an O vacancy in amorphous InGaZnO4 (cooled at 3 K/ps) (168-atom sample no. 1, Fermi level at the conduction band minimum, against ½O2) was studied in DD-PBE0 (remark: a learned potential made the glass; not checked against measurements; corrected for the glass's own relaxation), where its E_form (q = +2, most stable site) equals 3.05 eV.
Within DD-PBE0, an O vacancy in amorphous In-Ga-Zn oxide (In:Ga:Zn = 3:1:2) (168-atom sample no. 1, Fermi level at the conduction band minimum, against ½O2) (remark: a learned potential made the glass; not checked against measurements; corrected for the glass's own relaxation) is found to have an E_form (q = +2, most stable site) of 1.82 eV.
Within HISS, V_O in amorphous In-Zn-O (In:Zn = 1:1 at. ratio) (model 1 (162 atoms/cell), Fermi level at EC, reservoir ½O2) (remark: a learned potential made the glass; not checked against measurements; corrected for the glass's own relaxation) is found to have an E_form (q = +2, most stable site) of 2.77 eV.
interstitial H in amorphous In-Ga-O with an In/Ga atomic ratio of 1/5 (model 7 (180 atoms/cell), Fermi level at EC, reservoir ½H2) was studied in HSE06 (relaxed in HSE06) (remark: a learned potential made the glass; not checked against measurements; includes a lasting rearrangement of the glass), where its defect formation energy at the lowest-energy site (q = -1, OH beside two trapped electrons) equals 0.15 eV.
V_O in amorphous In-Ga-O (In:Ga = 2:1 at. ratio) (model 5 (180 atoms/cell), Fermi level at EC, reservoir ½O2) was studied in DD-PBE0 (remark: a learned potential made the glass; not checked against measurements; corrected for the glass's own relaxation), where its E_form (q = +2, most stable site) equals 1.81 eV.
interstitial H in amorphous In-Ga-O with an In/Ga atomic ratio of 1/1 (model 3 (180 atoms/cell), Fermi level at EC, reservoir ½H2) was studied in HSE06 (remark: a learned potential made the glass; not checked against measurements; includes a lasting rearrangement of the glass), where its defect formation energy at the lowest-energy site (q = -1, OH beside two trapped electrons) equals 0.26 eV.
Within DD-PBE0, V_O in amorphous Ga-Zn-O (Ga:Zn = 2:1 at. ratio) (model 8 (168 atoms/cell), Fermi level at EC, reservoir ½O2) (remark: a learned potential made the glass; not checked against measurements; corrected for the glass's own relaxation) is found to have an E_form (q = +2, most stable site) of 4.81 eV.
Within HISS, oxygen vacancy in amorphous In–Ga–Zn–O (In:Ga:Zn = 1:3:6) (model 4 (154 atoms/cell), Fermi level at EC, reservoir ½O2) (remark: a learned potential made the glass; not checked against measurements) is found to have an E_form (q = 0, most stable site) of 2.92 eV.
oxygen vacancy in amorphous In–Ga–Zn–O (In:Ga:Zn = 3:1:1) (model 3 (168 atoms/cell), Fermi level at EC, reservoir ½O2) was studied in HSE06 (relaxed in HSE06) (remark: a learned potential made the glass; not checked against measurements), where its E_form (q = +2, most stable site) equals 1.80 eV and its E_form (q = 0, most stable site) equals 2.18 eV.
interstitial H in amorphous In-Zn-O with an In/Zn atomic ratio of 5/1 (model 5 (174 atoms/cell), Fermi level at EC, reservoir ½H2) was studied in r2SCAN (remark: a learned potential made the glass; not checked against measurements), where its E_form (q = +1, most stable site) equals -1.77 eV and its minimum E_form over sites (q = -1, non-hydride structures omitted at q = -1) equals 1.01 eV.
interstitial H in amorphous In-Ga-O with an In/Ga atomic ratio of 3/1 (model 7 (180 atoms/cell), Fermi level at EC, reservoir ½H2) was studied in r2SCAN (remark: a learned potential made the glass; not checked against measurements; the trap may ionise in a larger cell; includes a lasting rearrangement of the glass), where its defect formation energy at the lowest-energy site (q = -1, OH beside two trapped electrons) equals 0.51 eV.
oxygen vacancy in amorphous In–Ga–Zn–O (In:Ga:Zn = 1:4:1) (mean over samples, EF = E_CBM, vs. ½O2) was studied in HISS (remark: a learned potential made the glass; not checked against measurements), where its E_form (q = +2, most stable site) equals 3.66 eV and its E_form (q = 0, most stable site) equals 2.88 eV.
Within r2SCAN, amorphous indium gallium zinc oxide (In:Ga:Zn = 1:1:2 in atomic ratio) with interstitial hydrogen (model 6 (162 atoms/cell), Fermi level at EC, reservoir ½H2) (remark: a learned potential made the glass; not checked against measurements) is found to have an E_form (q = +1, most stable site) of -1.24 eV and a minimum E_form over sites (q = -1, non-hydride structures omitted at q = -1) of 0.67 eV.
interstitial H in amorphous In-Ga-Zn oxide (In:Ga:Zn = 3:2:1) (174-atom sample no. 8, Fermi level at the conduction band minimum, against ½H2) was studied in HSE06 (relaxed in HSE06) (remark: a learned potential made the glass; not checked against measurements; includes a lasting rearrangement of the glass), where its defect formation energy at the lowest-energy site (q = -1, OH beside two trapped electrons) equals 0.08 eV.
interstitial H in amorphous In-Zn-O with an In/Zn atomic ratio of 1/3 (mean over samples, EF = E_CBM, vs. ½H2) was studied in r2SCAN (remark: a learned potential made the glass; not checked against measurements), where its E_form (q = +1, most stable site) equals -1.51 eV and its minimum E_form over sites (q = -1, non-hydride structures omitted at q = -1) equals 1.17 eV.
interstitial H in amorphous Ga-Zn-O with an Ga/Zn atomic ratio of 1/2 (model 4 (156 atoms/cell), Fermi level at EC, reservoir ½H2) was studied in r2SCAN (remark: a learned potential made the glass; not checked against measurements; the trap may ionise in a larger cell), where its defect formation energy at the lowest-energy site (q = -1, OH beside two trapped electrons) equals 0.51 eV.
V_O in amorphous Ga-Zn-O (Ga:Zn = 5:1 at. ratio) (model 3 (174 atoms/cell), Fermi level at EC, reservoir ½O2) was studied in HISS (remark: a learned potential made the glass; not checked against measurements), where its E_form (q = 0, most stable site) equals 2.94 eV.
interstitial H in amorphous In-Zn oxide (In:Zn = 1:5) (mean over samples, Fermi level at the conduction band minimum, against ½H2) was studied in HSE06 (remark: a learned potential made the glass; not checked against measurements), where its E_form (q = +1, most stable site) equals -1.13 eV and its minimum E_form over sites (q = -1, non-hydride structures omitted at q = -1) equals 0.71 eV.
Within DD-PBE0, interstitial H in amorphous In-Zn-O with an In/Zn atomic ratio of 2/1 (model 6 (168 atoms/cell), Fermi level at EC, reservoir ½H2) (remark: a learned potential made the glass; not checked against measurements; includes a lasting rearrangement of the glass) is found to have a defect formation energy at the lowest-energy site (q = -1, OH beside two trapped electrons) of 0.17 eV.
oxygen vacancy in amorphous In–Ga–Zn–O (In:Ga:Zn = 1:1:4) (model 6 (156 atoms/cell), Fermi level at EC, reservoir ½O2) was studied in r2SCAN (remark: a learned potential made the glass; not checked against measurements), where its E_form (q = +2, most stable site) equals 2.08 eV and its E_form (q = 0, most stable site) equals 3.03 eV.
Within HSE06 (relaxed in HSE06), interstitial H in amorphous In-Zn-O with an In/Zn atomic ratio of 1/2 (model 4 (156 atoms/cell), Fermi level at EC, reservoir ½H2) (remark: a learned potential made the glass; not checked against measurements) is found to have an E_form (q = +1, most stable site) of -1.23 eV and a minimum E_form over sites (q = -1, non-hydride structures omitted at q = -1) of 0.96 eV.
Within r2SCAN, amorphous indium gallium zinc oxide (In:Ga:Zn = 2:1:1 in atomic ratio) with interstitial hydrogen (model 6 (171 atoms/cell), Fermi level at EC, reservoir ½H2) (remark: a learned potential made the glass; not checked against measurements; the trap may ionise in a larger cell) is found to have a defect formation energy at the lowest-energy site (q = -1, OH beside two trapped electrons) of 1.01 eV.
oxygen vacancy in amorphous In–Ga–Zn–O (In:Ga:Zn = 5:1:6) (model 1 (162 atoms/cell), Fermi level at EC, reservoir ½O2) was studied in r2SCAN (remark: a learned potential made the glass; not checked against measurements), where its E_form (q = +2, most stable site) equals 1.35 eV and its E_form (q = 0, most stable site) equals 2.67 eV.
amorphous indium gallium zinc oxide (In:Ga:Zn = 1:3:2 in atomic ratio) with interstitial hydrogen (model 1 (168 atoms/cell), Fermi level at EC, reservoir ½H2) was studied in HSE06 (remark: a learned potential made the glass; not checked against measurements), where its E_form (q = +1, most stable site) equals -0.77 eV and its minimum E_form over sites (q = -1, non-hydride structures omitted at q = -1) equals 0.40 eV.